Computed values

evGW0 from r2SCAN predicts that Al4CO4 (Cmc21) has an Eg^dir (evGW₀) of 6.66 eV. evGW0 from r2SCAN gives MgSn2O5 (Cmcm) an Eg^dir (evGW₀) of 4.80 eV. evGW0 from r2SCAN gives TlYS2 (R-3m) an Eg^dir (evGW₀) of 4.06 eV. evGW0 from r2SCAN predicts that C6H10S (C2/c) has an Eg^dir (evGW₀) of 7.04 eV. evGW0 from r2SCAN predicts that alpha-LiGaO2 (R-3m) has an Eg^dir (evGW₀) of 7.39 eV. In the lab, LiGaO2 (Pna21) shows a band gap of 5.2 eV. evGW0 from r2SCAN predicts that PbSb2O6-type CaSb2O6 (P-31m) has an Eg^dir (evGW₀) of 6.25 eV. evGW0 from r2SCAN predicts that Hf3GeO8 (I-42m) has an Eg^dir (evGW₀) of 7.40 eV. evGW0 from r2SCAN predicts that Ba8Bi4O17 (Cm) has an Eg^dir (evGW₀) of 2.50 eV. evGW0 from r2SCAN gives A-type Y2O3 an Eg^dir (evGW₀) of 6.72 eV. Measurements on Y2O3 (Ia-3) find a band gap of 5.6 eV (approximate). evGW0 from r2SCAN gives ReAlGe (I4mm) an Eg^dir (evGW₀) of 0.82 eV. evGW0 from r2SCAN predicts that Hf3SiO8 (P-43m) has an Eg^dir (evGW₀) of 6.88 eV. evGW0 from r2SCAN gives Co2Si-type Sr2Ge an Eg^dir (evGW₀) of 0.99 eV. evGW0 from r2SCAN predicts that cubic spinel ZnIn2O4 has an Eg^dir (evGW₀) of 3.53 eV. evGW0 from r2SCAN gives GeS2 (Ibam) an Eg^dir (evGW₀) of 4.06 eV. evGW0 from r2SCAN predicts that YAP (YAlO3) has an Eg^dir (evGW₀) of 8.67 eV. evGW0 from r2SCAN predicts that wolframite-type ScTaO4 (P2/c) has an Eg^dir (evGW₀) of 6.66 eV.